Simulation summary

Task: estimate the PBE+D3(BJ) result for MgSnZn2O4 (space group C2/m) (at 12 GPa).
Answer: volume 10.7 Å³/atom

Q: What does optB88-vdW give for NaScN2I2 (space group P4/mbm)?
A: The volume is 29.5 Å³/atom.

Task: estimate the SevenNet-0 (machine-learned potential) result for NiAgIn4 (space group #97) ((001) in-plane biaxial strain of -0.5%).
Answer: volume 21.2 Å³/atom

Task: estimate the PBEsol result for Na2Pd3Se4 (space group #70).
Answer: volume 21.9 Å³/atom